Formula, Space group, Functional, Result
Ca2CoF6, P21/c, r²SCAN+U, Co atomic magnetic moment μ(Co) 2.61 μB
CeCu2NpO2S2, P4mm, r²SCAN, Ce atomic magnetic moment μ(Ce) 0.93 μB; Np atomic magnetic moment μ(Np) 3.30 μB
MgCo, Fd-3m, r²SCAN, Mg atomic magnetic moment μ(Mg) -0.06 μB
Y12Fe6Sn, Im-3, r²SCAN, Y atomic magnetic moment μ(Y) -0.14 μB; Fe atomic magnetic moment μ(Fe) 2.24 μB; Sn atomic magnetic moment μ(Sn) 0.03 μB
Mn7InN2, P4/mmm, r²SCAN, In atomic magnetic moment μ(In) -0.04 μB; N atomic magnetic moment μ(N) -0.04 μB
CsTl2PuBr6, P21/c, r²SCAN+U, Pu atomic magnetic moment μ(Pu) 4.81 μB
Cs2TaBr2Cl4, I4/mmm, r²SCAN+rVV10, Ta atomic magnetic moment μ(Ta) 0.55 μB
Cs2KAmCl6, Fm-3m, r²SCAN+rVV10, Am atomic magnetic moment μ(Am) 5.71 μB
K4La3NpTe8, R-3m, r²SCAN+rVV10, Np atomic magnetic moment μ(Np) 3.84 μB
PuCm2O6, P-3m1, r²SCAN+U, Pu atomic magnetic moment μ(Pu) 3.02 μB; Cm magnetic moment 6.11 μB
K4CuNp3O12, I4/mmm, r²SCAN+U, Cu atomic magnetic moment μ(Cu) 0.62 μB
Rb2UPuSe4, P2/m, r²SCAN+rVV10, U atomic magnetic moment μ(U) 2.58 μB; Pu atomic magnetic moment μ(Pu) 4.96 μB
AmSI, R-3m, r²SCAN+rVV10, Am atomic magnetic moment μ(Am) 5.85 μB; S atomic magnetic moment μ(S) -0.13 μB; I atomic magnetic moment μ(I) -0.08 μB
Am2(CO3)2(C2O4)·2H2O, Amm2, r²SCAN, Am atomic magnetic moment μ(Am) 5.58 μB
Cs2Cr(NO3)5, P3221, r²SCAN+U, Cr atomic magnetic moment μ(Cr) 2.45 μB
CsYVBr6, P312, r²SCAN+U+rVV10, V atomic magnetic moment μ(V) 2.59 μB
TiCrCo2, P4/mmm, r²SCAN, Ti atomic magnetic moment μ(Ti) -0.53 μB; Cr atomic magnetic moment μ(Cr) 2.37 μB; Co atomic magnetic moment μ(Co) 1.28 μB
TiCoNiIn, F-43m, r²SCAN, Co atomic magnetic moment μ(Co) 1.53 μB; Ni atomic magnetic moment μ(Ni) 0.54 μB
CaPu2B10O19, C2, r²SCAN, Pu atomic magnetic moment μ(Pu) 4.33 μB
Ce4NiOS6, P63mc, r²SCAN, Ni atomic magnetic moment μ(Ni) -0.69 μB
Zr2Cr3Ir, Cmcm, r²SCAN, Zr atomic magnetic moment μ(Zr) -0.21 μB
NiIr2Pd, R-3m, r²SCAN, Ni atomic magnetic moment μ(Ni) 0.59 μB; Ir atomic magnetic moment μ(Ir) 0.05 μB; Pd atomic magnetic moment μ(Pd) -0.07 μB
LaMnAgSi2, I-4m2, r²SCAN, La atomic magnetic moment μ(La) 0.04 μB; Mn atomic magnetic moment μ(Mn) 3.79 μB; Si atomic magnetic moment μ(Si) -0.05 μB
Ti4Fe7Ge6, Im-3m, r²SCAN, Ti atomic magnetic moment μ(Ti) -0.10 μB; Ge atomic magnetic moment μ(Ge) -0.02 μB
Ba12Ag6Zn, Im-3, r²SCAN, Zn atomic magnetic moment μ(Zn) 0.49 μB
HfMnSb2, P-3m1, r²SCAN, Hf atomic magnetic moment μ(Hf) 0.11 μB; Mn atomic magnetic moment μ(Mn) 4.07 μB; Sb atomic magnetic moment μ(Sb) -0.05 μB
VMn2Co, Fm-3m, r²SCAN, V atomic magnetic moment μ(V) -2.04 μB; Mn atomic magnetic moment μ(Mn) 3.00 μB; Co atomic magnetic moment μ(Co) 1.56 μB
CsYMnI6, P312, r²SCAN+U+rVV10, Mn atomic magnetic moment μ(Mn) 4.64 μB
hexagonal BaVSe3, P63/mmc, r²SCAN, V atomic magnetic moment μ(V) 1.45 μB; Se atomic magnetic moment μ(Se) -0.15 μB
Cu2AuCl6, C2/c, r²SCAN+U+rVV10, Cu atomic magnetic moment μ(Cu) 0.32 μB
Hf2MnSi2, P4/mbm, r²SCAN, Hf atomic magnetic moment μ(Hf) -0.13 μB; Mn atomic magnetic moment μ(Mn) 3.17 μB
Cs5Sb2Br12, C2/m, r²SCAN+rVV10, Sb atomic magnetic moment μ(Sb) 0.07 μB